Calculated properties

## reaction Ru(cymene)(tmm)* + O* → Ru(cyclo[C(CH(CH3)2)CHCHC(CH2)CHCH])(tmm)* + OH* on Ru(0001), cymene: p-cymene, tmm: trimethylenemethane
harmonic transition-state theory on RPBE//rev-vdW-DF2 results
remark: an adsorbate's ring lies on the surface, and has nearly left its metal
300 °C reverse rate constant per site at unit coverages, log10(k/s⁻¹): -14.2

## the reaction Rh(EtCp)(cod)* → Rh(cyclo[C(CHCH3)CHCHCHCH])(cod)* + H* on Rh(111), cod: 1,5-cyclooctadiene
harmonic transition-state theory on r²SCAN+rVV10//rev-vdW-DF2 results
remark: the same calculation in rev-vdW-DF2 missed its lab check on barriers; an adsorbate's ring lies on the surface, and has nearly left its metal; the slab's lower magnetic state isn't used
300 °C reverse rate constant per site at unit coverages, log10(k/s⁻¹): -6.8